Formula & Space group & System & Theory & Remark & Result \\
\hline
bare Pd(111) & - & surface Pd atom (bonded to 9 Pd, and to O of the adsorbate; level with the adsorbate-free surface's top heavy atom) beside intact adsorbed Mo(CO)6, coverage 0.95 per nm² & PBEsol ΔSCF on r²SCAN+rVV10 geometries & its lab check passed, but had no case like this; at best metastable, as a reacted form is lower & BE(Pd 3d5/2) relative to the Fermi edge with single-line experimental calibration 334.92 eV; Pd 3d5/2 BE shift from the substrate signal -0.16 eV \\
beta-silicon nitride & - & V$_{\mathrm{N}}$-Hf$_{\mathrm{Si}}$ complex, charge -3, on the N site with 3 Si at 1.73 to 1.74 Å & r2SCAN meta-GGA & the vacancy's electrons may be shared out unevenly & ⟨q$_{Bader}$⟩ over 2 N atoms at 3.3 Å from the defect centre -2.32 e; ⟨q$_{Bader}$⟩ over 2 N atoms at 3.4 Å from the defect centre -2.31 e; q$_{Bader}$(Si) for one atom 3.7 Å from the defect center 3.08 e \\
amorphous indium zinc oxide with an atomic In:Zn ratio of 2:1 & - & O atom (bonded to 1 In and 3 Zn; 2.74 Å from the defect) at an O vacancy holding one H (charge +1; as H on metal; the missing O was bonded to 1 In and 2 Zn; nearest metals Zn at 1.9 Å, In at 1.9 Å, Zn at 2.4 Å, In at 3.4 Å and In at 3.5 Å) & HSE06 on r²SCAN geometries & such values missed their lab check; a learned potential made the glass & C_Q (e²qQ/h) of ¹⁷O 4.01 MHz \\
bare rutile SnO2(110) & - & surface Sn atom (bonded to 5 O, and to Cl of the adsorbate; 1.3 Å below the adsorbate-free surface's top heavy atom) beside reacted SiMe3Cl (split into C3H9Si (on O) and Cl (on Sn)), coverage 0.78 per nm² & HSE06 ΔSCF on r²SCAN+rVV10 geometries & its lab check passed, but had no case like this; other products may be lower; less sure, as electrons probably drifted into a level that the hole pulls down & Sn 3d5/2 BE shift from the substrate signal 0.20 eV \\
cubic cobalt monosilicide & P2$_1$3, #198 & randomly located nitrogen interstitial defects (N_i), 6.2 per 100 lattice sites, begun with parallel moments & DFT (PBEsol) & - & approx. Co share of PDOS(E$_F$) 92 %; approx. Si share of PDOS(E$_F$) 5 %; approx. N share of PDOS(E$_F$) 3 % \\
indium-doped α-Ga$_2$O$_3$, R-3c, with In substituting for 1.56% of the Ga atoms (6.5×10²⁰ /cm³) & - & periodic array of neutral dopants, at the undoped r2SCAN lattice & r2SCAN meta-GGA & not checked against measurements & direction-averaged linear strain of the lattice at zero stress 0.155 %; stress-free strain along c 0.129 %; strain ⊥ c expected on cell optimisation 0.169 %; dopant-induced linear strain normalized to dopant density 2.40 Å^3; theoretical strain-induced band-gap shift (dopant lattice strain only) -0.053 eV \\
an intermediate of the gas-phase ligand exchange VCl4 + AlH(CH3)2 → VHCl3 + Al(CH3)2Cl & - & doublet, with both the old and the new bonds & ωB97M-V//ωB97X-D3(BJ) & not checked against measurements & H$_{rel}$ (298 K, separated reactants as zero) -97.9 kJ mol⁻¹ \\
reaction HI* → H* + I* on Al/Ni-terminated NiAl(110) precovered with 7.5 I per nm² & - & 0.94 nm² cell & RPBE//rev-vdW-DF2 & the layer rearranges into a higher form than its reference, and a lower one may exist; the barrier may be too high, as the path starts above the reactants' lowest state & reverse activation barrier from the separately adsorbed products 0.72 eV \\
SiH$_2$F$_2$(a) → SiHF$_2$(a) + H(a) on Ti$_5$Si$_3$(0001)-Si/Ti & - & - & harmonic transition-state theory on RPBE//rev-vdW-DF2 & the program warned about an electronic state & log₁₀ of the forward rate constant k$_f$ (s⁻¹) at 200 °C 4.6; log₁₀ of the forward rate constant k$_f$ (s⁻¹) at 300 °C 6.2; log₁₀ of the forward rate constant k$_f$ (s⁻¹) at 400 °C 7.3; log₁₀(k_−1/s⁻¹), reverse step, per site with θ = 1 for each reacting adsorbate, T = 300 °C -1.5; log₁₀ of the surface reaction probability per collision from the gas phase at 300 °C 0.0 \\
Cu & Fm-3m & Ca migration by the vacancy mechanism, on Cu's site, paired with a vacancy of Cu & PBEsol on r²SCAN geometries & the same calculation in r2SCAN missed its lab check on differences between solutes & E$_a$ for diffusion, equilibrium c$_v$ 1.46 eV; Q at fixed vacancy concentration 0.21 eV \\
α-cristobalite SiO2(101) with 4.9 single silanols per nm² & - & band of the rock of CH3 bonded to N (mixed with the antisymmetric deformation of CH3 bonded to N; the highest in wavenumber of 3 such; one mode per cell) at the reacting site before the step O-Hf(C5H5)(NMe2)(OH)* + H2O → O-Hf(C5H5)(OH)2* + HNMe2 (earlier: HfCp(NMe2)3 binds at O-H and loses NMe2 as HNMe2, then H2O replaces the grafted group's NMe2 with OH, releasing HNMe2), 1.6 nm² cell & r²SCAN+rVV10 & not checked against measurements & IR intensity per cell with the field normal to the surface 7.4 km/mol \\
hydroxylated monoclinic HfO2(-111), with 2.3 terminal OH and 2.3 bridging OH per nm² & - & band of the antisymmetric Hf-O stretch of O bonded to three Hf and Si (one mode per cell) at the reacting site after the step O-H* + SiH3(NSi2H6) → O-SiH3* + disilazane, 1.3 nm² cell & r²SCAN+rVV10 & the product may have lower forms & average interatomic distance in the bonds that stretch 2.200 Å; longitudinal Cartesian force constant between the bonded atoms 2.3 eV/Å² \\
amorphous gallium zinc oxide with an atomic Ga:Zn ratio of 1:5 & - & Zn atom (neighbours O at 1.89, 1.90 and 1.91 Å; nearest metal Ga at 2.88 Å; 2.32 Å from the defect) at an O vacancy (charge +2; the missing O was bonded to 1 Ga and 3 Zn; nearest metals Zn at 2.3 Å, Zn at 2.4 Å, Zn at 2.5 Å, Ga at 3.1 Å and Zn at 3.4 Å) & HSE06 ΔSCF on r²SCAN geometries & not checked against measurements; a learned potential made the glass; includes a lasting rearrangement of the glass; without the cell's charged background, about 0.2 eV higher per unit of positive charge & Zn 2p core-level binding energy shift relative to the Zn average in the defect-free film 1.11 eV \\
V adatom on a free-standing 1H-MoTe$_2$ monolayer containing a single top-layer Te vacancy & - & - & HSE06+rVV10 on r²SCAN+rVV10 geometries & the same calculation in r2SCAN+rVV10 missed its lab check & adsorption energy at the most stable site, relative to the isolated atom (positive = bound) 4.40 eV; ΔE at the most stable site, relative to an adatom on the defect-free sheet -2.75 eV \\
the reaction Mo(CH2CHCH2)Cp(CO)2* → Mo(CH2CHCH2)(CO)2* + (Cp)* on Mo(110) precovered with 11.4 O per nm² & - & 1.75 nm² cell & harmonic transition-state theory on r²SCAN+rVV10//rev-vdW-DF2 & the same calculation in rev-vdW-DF2 missed its lab check on clean surfaces' barriers; the layer rearranges into a higher form than its reference, and a lower one may exist; the layer has a lower arrangement that the search missed; a lower path may have been missed; only an estimate, as no saddle converged; may be too fast, as any rise to the separated fragments isn't counted; DFT didn't follow the whole path & log₁₀ of the forward rate constant k$_f$ (s⁻¹) at 200 °C -19.6; log₁₀ of the forward rate constant k$_f$ (s⁻¹) at 300 °C -13.4; log₁₀ of the forward rate constant k$_f$ (s⁻¹) at 400 °C -9.0 \\
the aqueous cleavage of the B-O bond of B(OH)2-OSi(OH)3 (a cluster model of borosilicate glass) by water & - & 4 further explicit waters, in pure water, associative path & ωB97M-V/SMD//B3LYP-D4 & this method missed its lab check & electronic energy change on forming the reactant complex from the isolated reactants -56.3 kJ mol⁻¹; electronic energy of TS1 (B–O bond formation) relative to the isolated reactants -31.9 kJ mol⁻¹; electronic energy of adduct IM1 with respect to the separated reactants -45.7 kJ mol⁻¹; electronic energy change from the isolated reactants to transition state 2 (hydrogen transfer) -22.7 kJ mol⁻¹; electronic energy change on forming the second intermediate (an adduct) from the isolated reactants -22.5 kJ mol⁻¹; ΔE$_{elec}$ of TS3 relative to the reactant asymptote, B-O bond rupture and 2 H transfers -5.3 kJ mol⁻¹ \\
bixbyite indium(III) oxide & - & Cd$_{\mathrm{In}}$ center, charge 0, spin 1/2, on the In site with 6 O at a mean 2.19 Å, about C2 symmetry, nucleus: In with 6 O at 2.14 to 2.23 Å, 4.33 Å from the atom with the most spin, mean of 2 alike & HSE06 hybrid DFT & the sign means little, as η is near 1 & e²Qq/h of ¹¹⁵In 124 MHz; EFG asymmetry parameter η 0.97 \\
amorphous In-Ga-Zn oxide (In:Ga:Zn = 2:1:2) & - & Ga atom (bonded to 5 O; 3.19 Å from the defect) at interstitial H (charge -1; as a hydroxyl; nearest metals Ga at 2.3 Å, Ga at 2.5 Å, Ga at 2.6 Å, Zn at 2.6 Å and In at 2.6 Å) & LAK on r²SCAN geometries & such values missed their lab check; a learned potential made the glass; metals trap two of the electrons, and in HSE06 such forms are almost never as stable as charge +1; includes a lasting rearrangement of the glass & ⁷¹Ga quadrupolar coupling constant C_Q -16.4 MHz \\
GaP(110) at zero adsorbate coverage & - & etch step *GaBr + HBr(g) → *GaBr-Br + H (on 1 P), where Br is shared with Ga (HBr splitting its H-Br bond; once the site has reacted with 1 HBr), 1.25 nm² cell & rev-vdW-DF2//r²SCAN+rVV10 & not checked against measurements; the product is barely a minimum & ΔE from the separated reactants to the product -0.74 eV \\
an N vacancy near the interface of Si3N4 on the polar faces of Al0.25Ga0.75N & - & 3.9 Å into the Al0.25Ga0.75N from interface 1, the metal face, (0001), of Al0.25Ga0.75N against Si3N4, at a site bonded to 4 Ga & HSE06 hybrid DFT & one site in one model; this method missed its lab check & trap energy E$_T$ − E$_v$ in Al$_{0.25}$Ga$_{0.75}$N band-edge reference, vertical transition +1 → 0 3.70 eV; E$_{relax}$ after vertical transition (+1 → 0) 0.68 eV; trap energy E$_T$ − E$_v$ in Al$_{0.25}$Ga$_{0.75}$N band-edge reference, vertical transition 0 → +1 2.30 eV; E$_{relax}$ after vertical transition (0 → +1) 0.71 eV; ΔQ between the relaxed geometries of charge states +1 and 0 2.6 amu^½ Å \\
NH/TiN(111) (1 ML, bulk-continuation N sites) & - & Hf atom (bonded to 4 Cl, and to 2 N of the surface) of intact adsorbed HfCl4, coverage 1.08 per nm² & RPBE ΔSCF on r²SCAN+rVV10 geometries & its lab check passed, but had no case like this; an idealized termination; its calibration, in a metal, may not carry over; less sure for a transition metal in a compound & BE(Hf 4f7/2) relative to the Fermi edge with single-line experimental calibration 16.37 eV \\
monoclinic zirconium dioxide & - & V$_{\mathrm{O}}$-Ge$_{\mathrm{Zr}}$ complex, charge +1, spin 1/2, on the O site with 3 Zr at a mean 2.09 Å, about C1 symmetry, nucleus: Zr with 7 O at 2.06 to 2.28 Å, 3.72 Å from the atom with the most spin & DD-PBE0 on HSE06 geometries & this charge is never the stable one & e²qQ/h (⁹¹Zr) -20.8 MHz; site spin magnetisation (Voronoi-cell integration) 0.005 electrons \\
the reaction W(C2H4)Br* → WBr* + C2H4* on W(110) & - & - & r²SCAN+rVV10//rev-vdW-DF2 & this method puts whole depositions too far uphill & reaction energy with each species adsorbed separately 0.30 eV \\
bare Ir(111) & - & ordered monolayer of the thiol C6H6S (R-SH → RS* + ½ H2, R = phenyl), 5.24 molecules per nm², 2 per cell & rev-vdW-DF2 & - & ⟨N$_{bonds}$⟩ (molecule–surface) 3 per molecule; bond length ⟨r(S_mol–Ir_surf)⟩ 2.41 Å \\
chlorine substituting for oxygen in amorphous indium zinc oxide with In:Zn = 1:3 & - & at an O site originally bonded to Zn at 1.97 Å, Zn at 1.99 Å, Zn at 2.06 Å, In at 2.22 Å & HISS & a learned potential made the glass; not checked against measurements; one site in one model & Fermi level, counted upwards from the conduction band minimum, at which the ion takes two electrons and parts into a neutral O vacancy and a distant ion (charge +1) 0.76 eV \\
Ge(100)-(2×1), with one H on each dimer atom & - & etch step (*Ge)2(*GeH)Ge(OCH3) + H2O(g) → (*Ge)2Ge(OCH3)(OH) + *GeH2 (H2O breaking the Ge-Ge dimer bond), 1.28 nm² cell & transition-state theory on RPBE//r²SCAN+rVV10 & r2SCAN+rVV10 missed its lab check on barriers & base-10 logarithm of the reaction rate in s⁻¹ per unoccupied site, starting from the gaseous reactant at 1 Torr and 25 °C -19.4; base-10 logarithm of the reaction rate in s⁻¹ per unoccupied site, starting from the gaseous reactant at 1 Torr and 250 °C -9.9; base-10 logarithm of the reaction rate in s⁻¹ per unoccupied site, starting from the gaseous reactant at 1 Torr and 600 °C -4.6 \\
tetragonal (P42/nmc) Hf0.5Zr0.5O2 with Ba on 3.12% of the cation sites and compensating vacancies on 1.56% of the O sites & - & clamped to the polar phase's (001) plane at +3% biaxial strain, in its own lowest orientation, one quasi-random Zr16Hf15BaO63 cell & HSE06 on r²SCAN+rVV10 geometries & the same calculation in r2SCAN+rVV10 missed its lab check; the tetragonal cell is distorted, and is tetragonal only on average & energy difference from the polar Pca2_1 film, E − E$_{film}$(Pca2_1) 39.3 meV per formula unit \\
β-Ga2O3 & C2/m & interstitial H next to interstitial O, net spin 0 μB at charge +1 and 1 μB at charge 0 & DD-r²SCAN & one charge is never the lowest (negative U) & mass-weighted atomic displacement between the relaxed +1 and 0 charge states 5.18 amu^½ Å; largest shift in atomic position between the relaxed +1 and 0 charge states 0.69 Å \\
gas-phase ligand exchange SiH(N(CH$_3$)$_2$)3 + Si$_2$H$_6$ → SiH$_2$(N(CH$_3$)$_2$)2 + CH$_3$N(CH$_3$)SiH$_2$SiH$_3$ & - & - & transition-state theory with Eckart tunneling on PW6B95-D3(BJ)//ωB97X-D3(BJ) & not checked against measurements & decadic logarithm of the reaction rate constant in cm³ per molecule per second at 100 °C in the high-pressure limit -28.1; decadic logarithm of the reaction rate constant in cm³ per molecule per second at 200 °C in the high-pressure limit -25.5; decadic logarithm of the reaction rate constant in cm³ per molecule per second at 300 °C in the high-pressure limit -23.8; decadic logarithm of the reaction rate constant in cm³ per molecule per second at 400 °C in the high-pressure limit -22.5 \\
orthorhombic dimolybdenum carbide & Pbcn, #60 & interstitial sulfur diffusion, at rest S takes a site of C and pushes that atom out, in the fastest direction, along [001], under 1 bar each of H2S and H2, as if the solution stayed dilute and no compound formed & RPBE + harmonic transition-state theory on rescaled r²SCAN geometries and vibrations & not checked against measurements; the lowest interstitial has a host atom off its site, which may take a high barrier to reach; in the undisturbed crystal it would dissolve less, bind to vacancies more strongly and perhaps move faster; one saddle of the network is mostly a move of host atoms, with an assumed prefactor; reaching this path from the most stable site may cost more & log₁₀ of the permeability Φ (atoms m⁻¹ s⁻¹) at 100 °C -42.9; log₁₀ of the permeability Φ (atoms m⁻¹ s⁻¹) at 400 °C -15.2; log₁₀ of the permeability Φ (atoms m⁻¹ s⁻¹) at 800 °C -2.2 \\
N on Si's site near the interface of SiO2 on the polar faces of 4H-SiC & - & 0.6 Å into the 4H-SiC from interface 2, the C face, (000-1), of 4H-SiC against SiO2, at a site bonded to 4 C & HSE06 hybrid DFT & one site in one model; includes a wider rearrangement of the stack; this method missed its lab check & optical transition level for charge +1 → 0 above E$_V$ of 4H-SiC 2.31 eV; E$_{relax}$ after vertical transition (+1 → 0) 0.45 eV; optical transition level for charge 0 → +1 above E$_V$ of 4H-SiC 1.41 eV; E$_{relax}$ after vertical transition (0 → +1) 0.45 eV; ΔQ between the relaxed geometries of charge states +1 and 0 1.0 amu^½ Å \\
the gas-phase ion-pair formation e⁻ + Ni(OH)(hfac) → Ni(hfac)⁺ + OH⁻ + e⁻ & - & hfac: hexafluoroacetylacetonato & ωB97M-V//ωB97X-D3(BJ) & not checked against measurements & thermodynamic energy threshold E$_{thr}$ at 0 K 10.00 eV \\